Simulation summary

[transition-state theory on optB88-vdW//r2SCAN+rVV10] OCH3-functionalized α-cristobalite SiO2(101) (4.9 groups nm⁻²), aniline adsorbed, 1.63 nm² cell (remark: not checked against measurements): Arrhenius activation energy of molecular desorption at 250 °C = 0.63 eV, log10 of the molecular desorption rate constant in s⁻¹ at 150 °C = 9.4, log10 of the molecular desorption rate constant in s⁻¹ at 250 °C = 10.9, log10 of the molecular desorption rate constant in s⁻¹ at 350 °C = 11.8, log10 of the molecular desorption rate constant in s⁻¹ at 450 °C = 12.5